Computed values

At the r2SCAN+rVV10 level, a C atom (bonded to 3 H and N; one of 2 alike) of intact adsorbed 1,3-dimethylimidazol-2-ylidene on clean W(110) (adsorption density 0.88 nm⁻²) shows an internuclear distance of the carbon-hydrogen bond of 1.09 Å, an internuclear distance of the carbon-nitrogen bond of 1.46 Å and a vertical distance above the highest heavy atom of the adsorbate-free surface of 3.2 Å. According to r2SCAN+rVV10, a C atom (in C6H18HfN3; bonded to 3 H and N; C-N 1.45 Å) of the adsorbed product of the step Hf(NMe2)4 → Hf(NMe2)3* + NMe2* on bare Ir(111) (coverage 0.98 per nm²) (remark: the product may have lower forms) has a smallest bonded C–H distance of 1.09 Å, a max. C-H bond distance of 1.10 Å and a vertical distance above the highest heavy atom of the adsorbate-free surface of 4.0 Å. At the transition-state theory on RPBE//r2SCAN+rVV10 level, the etch step (*O)3SiF + CF2(g) → (*O)2SiF-CF2-*O (CF2 inserting into the Si-O back bond) on F-terminated α-cristobalite SiO2(101) (4.9 F nm⁻²) (lateral cell size: 1.63 nm²) (remark: r2SCAN+rVV10 missed its lab check on barriers) shows a base-10 logarithm of the reaction rate in s⁻¹ per unoccupied site, starting from the gaseous reactant at 1 Torr and 25 °C of -14.4, a base-10 logarithm of the reaction rate in s⁻¹ per unoccupied site, starting from the gaseous reactant at 1 Torr and 250 °C of -7.8 and a base-10 logarithm of the reaction rate in s⁻¹ per unoccupied site, starting from the gaseous reactant at 1 Torr and 600 °C of -4.1. At the LDA level, La,F-codoped polar orthorhombic ZrO2 (Pca2₁) with La on 6.25% of cation sites and F on 3.12% of anion sites (fully relaxed Zr30La2O62F2 supercell, one special quasi-random structure) (remark: not checked against measurements) shows a mean high-frequency relative permittivity of 5.38. According to r2SCAN, an O vacancy with added F near the interface of amorphous HfO2 on amorphous InGa3Zn2O8 (1.0 Å into the amorphous HfO2 from interface 1) (remark: one site in one model; includes a wider rearrangement of the stack; not checked against measurements) has a binding energy of F relative to a free F atom (positive if bound), charge state +1 before and after binding of 7.25 eV. According to ωB97M-V//ωB97X-D3(BJ), removal of one neutral chlorine atom from gaseous OsOCl3⁻ to leave OsOCl2⁻ (remark: not checked against measurements) has an energy change on dissociation at 0 K of 3.50 eV. At the r2SCAN + T-matrix and Boltzmann transport level, a Zr dopant on an In site in ZnInGaO4 in R3m, #160 (ordered structure, +1 charge state, defect concentration 1×10²⁰ cm⁻³, electron-phonon scattering neglected) (remark: this method missed its lab check on dopants that give free carriers; the change in the bonds probably reaches beyond the atoms calculated; the real, disordered material conducts heat much less well) shows an average inverse relaxation time for phonon-defect scattering at 0.5 THz (mass term only) of 0.00065 ns⁻¹, an average inverse relaxation time for phonon-defect scattering at 1 THz (mass term only) of 0.010 ns⁻¹, an average inverse relaxation time for phonon-defect scattering at 1.5 THz (mass term only) of 0.056 ns⁻¹, an average inverse relaxation time for phonon-defect scattering at 2 THz (mass term only) of 0.16 ns⁻¹, an average inverse relaxation time for phonon-defect scattering at 3 THz (mass term only) of 13 ns⁻¹ and an average inverse relaxation time for phonon-defect scattering at 4 THz (mass term only) of 4.1 ns⁻¹. At the PBEsol ΔSCF on r2SCAN+rVV10 geometries level, a Si atom (bonded to 2 Cl, and to Co and Si of the surface) of intact adsorbed SiCl2 on bare CoSi2(111), ending in a Si-Co-Si trilayer (coverage 0.91 per nm²) (remark: not checked against measurements) shows a XPS chemical shift of Si 2p3/2 vs. Si bonded to 2 Cl in SiCl2(g) (adsorbate-free surface work function added) of -3.27 eV.